Computed values

Q: What does DFT-r2SCAN give for Zr at the Cu Σ11 (113) symmetric tilt GB with [1-10] tilt axis (fcc) (A = 0.85 nm² per solute) (remark: only its sign was checked against measurements)?
A: The Rice-Wang change in work of separation per solute atom, solute at its most stable site on either fracture surface (negative if embrittling) is -0.10 eV and the ΔW_sep per unit area with the solute on its preferred fracture surface, at the most stable site is -0.02 J m-2.